Simulation summary

DFT-HSE06 predicts that C3N6ScY (#8) has a theoretical band gap of 3.24 eV.